MgPbTi2O6 in Pmm2 / N12 (remark: doubtful) / hole eff. mass (directional harmonic avg.): 1.747 m_0
Ga<sub>5</sub>AgTe<sub>8</sub> in #111 / DFT (r2SCAN) / hole eff. mass (directional harmonic avg.): 0.661 m_0
Ta<sub>2</sub>MgS<sub>6</sub> in #44 / DFT (r2SCAN) / hole eff. mass (directional harmonic avg.): 0.469 m_0
Ba<sub>2</sub>KSbO in #123 / DFT-PBEsol (remark: doubtful: the gap is so narrow that the bands may be inverted) / hole eff. mass (directional harmonic avg.): 0.082 m_0
Bi<sub>2</sub>Ca<sub>2</sub>SrBaO in #107 / MS2 / hole eff. mass (directional harmonic avg.): 0.184 m_0
Zn<sub>5</sub>MgS<sub>4</sub>Se<sub>2</sub> in #156 / PBEsol+D3(BJ) / hole eff. mass (directional harmonic avg.): 0.434 m_0
YSi2NbO8 in I-4m2 / TM / hole eff. mass (directional harmonic avg.): 2.450 m_0
Li<sub>5</sub>RbO<sub>6</sub> in #44 / DFT (r2SCAN) / hole eff. mass (directional harmonic avg.): 2.911 m_0
ScLuO<sub>4</sub> in #8 / DFT-PBEsol / hole eff. mass (directional harmonic avg.): 1.951 m_0
SnHgSe2 in P63mc / TASK / hole eff. mass (directional harmonic avg.): 0.981 m_0
Cs3Ag2Cl in P4/mmm / TASK / hole eff. mass (directional harmonic avg.): 0.364 m_0
zinc indium selenide (ZnIn<sub>2</sub>Se<sub>4</sub>) in #111 / vdW-DF3-opt1 / hole eff. mass (directional harmonic avg.): 0.245 m_0 / polycrystalline shear modulus in the Voigt-Reuss-Hill approximation: 20.34 GPa / E<sub>VRH</sub>: 52.18 GPa / elastic modulus C<sub>11</sub>: 55.74 GPa / elastic modulus C<sub>12</sub>: 31.73 GPa
lanthanum scandate (LaScO<sub>3</sub>) in #11 / DFT (r2SCAN) (remark: doubtful) / hole eff. mass (directional harmonic avg.): 2.122 m_0
AgBi2PO6 in P2/m / mBJ / hole eff. mass (directional harmonic avg.): 1.871 m_0
Y<sub>4</sub>GaN<sub>5</sub> in #44 / DFT-PBEsol / hole eff. mass (directional harmonic avg.): 2.359 m_0 / polycrystalline shear modulus in the Voigt-Reuss-Hill approximation: 27.01 GPa / E<sub>VRH</sub>: 75.29 GPa / Poisson's ratio (Hill): 0.394 / longitudinal wave speed c<sub>L</sub> in a polycrystal: 5.549 km s⁻¹
SrGeNb<sub>2</sub>O<sub>8</sub> in #12 / DFT (r2SCAN) / hole eff. mass (directional harmonic avg.): 1.557 m_0
CdAu<sub>2</sub>SiS<sub>4</sub> in #121 / DFT (LDA) / hole eff. mass (directional harmonic avg.): 0.183 m_0 / largest normal-mode wavenumber at the simulation cell's Brillouin-zone center: 487.7 cm-1
AgGeTaO5 in C2/c / r²SCAN+D3(BJ)-ATM (remark: doubtful) / hole eff. mass (directional harmonic avg.): 4.513 m_0
PbMgSSe in #12 / DFT (r2SCAN) / hole eff. mass (directional harmonic avg.): 0.535 m_0
LuHBr<sub>2</sub> in #194 / rVV10 / hole eff. mass (directional harmonic avg.): 1.045 m_0 / polycrystalline shear modulus in the Voigt-Reuss-Hill approximation: 18.40 GPa / E<sub>VRH</sub>: 46.49 GPa / elastic modulus C<sub>11</sub>: 101.2 GPa / elastic modulus C<sub>12</sub>: 27.95 GPa
Tl<sub>2</sub>MgCaBr<sub>3</sub>Cl<sub>3</sub> in #1 / DFT (LDA) / hole eff. mass (directional harmonic avg.): 1.446 m_0
AuSiAs in #160 / DFT-PBEsol / hole eff. mass (directional harmonic avg.): 0.248 m_0 / polycrystalline shear modulus in the Voigt-Reuss-Hill approximation: 31.25 GPa / E<sub>VRH</sub>: 81.83 GPa / elastic modulus C<sub>11</sub>: 102.9 GPa / elastic modulus C<sub>12</sub>: 23.84 GPa
PbSi5C6 in Pmm2 / EV93 (remark: doubtful) / hole eff. mass (directional harmonic avg.): 0.744 m_0
KNN (KNaNb<sub>2</sub>O<sub>6</sub>) in #160 / DFT (r2SCAN) (remark: doubtful) / hole eff. mass (directional harmonic avg.): 1.617 m_0